DFT results

Compound	Space group	Functional	Cell volume per atom [Å3/atom]
SrAsH	P21/m	DFT (PBEsol)	21
Cd2Si2PAs3	C2	r2SCAN0	23